First-principles data

Compound, Symmetry, Case, Theory, Shortest O-Cu distance [Å]
Cu, #225, "substitutional-interstitial Si-O pair (Si on the Cu site), supercell: 108 sites, separation: 1.67 Å, shared host neighbors: none, Cu neighbors of O: 4", DFT-r2SCAN, 2.04